DFT results

According to PBE, La2RuVO6 in P4/mmm has a V/N of 12 Å3/atom.